Calculated properties

HfZr2SrBa2O9 [P-3m1] by AM05 (remark: doubtful: it includes the strain energy of another functional's geometry) → formation energy -3.41 eV/atom
MgHg5Te6 [R32] by r2SCAN+D3(BJ) (remark: doubtful: it includes the strain energy of another functional's geometry) → formation energy -0.18 eV/atom
Hf2CrMn [Fm-3m] by HSE06 → formation energy 0.33 eV/atom
Ge8S3Se4Te [P4/mmm] by HSE06 (remark: doubtful: it includes the strain energy of another functional's geometry) → formation energy -0.09 eV/atom
HgAg2GeTe2S2 [C2] by r2SCAN → formation energy -0.19 eV/atom
Au2Mo [Immm] by r2SCAN → formation energy 0.36 eV/atom
Sn2GeZnSe4 [Pm] by r2SCAN+rVV10 → formation energy -0.43 eV/atom
PtLa2 [R-3m] by HSE06 (remark: doubtful: it includes the strain energy of another functional's geometry) → formation energy -0.84 eV/atom
AgAl3In2Se8 [P-4] by r2SCAN → formation energy -0.81 eV/atom
AlB3NP3 [Pm] by HSE06 (remark: doubtful: it includes the strain energy of another functional's geometry) → formation energy -0.17 eV/atom
MoCsBr6 [R-3m] by MS0 (remark: doubtful: it includes the strain energy of another functional's geometry) → formation energy -0.95 eV/atom
InGeSb [R3m] by PBEsol → formation energy 0.11 eV/atom
AlNi3CuTi [Amm2] by r2SCAN → formation energy -0.38 eV/atom
Cr3ZrHf2N6 [P-62m] by MS-B86bl → formation energy -0.58 eV/atom
SnSi5C6 [P-4m2] by RPA@r2SCAN → formation energy -0.12 eV/atom
Ta4Li3RbO12 [Im-3] by PBEsol → formation energy -2.72 eV/atom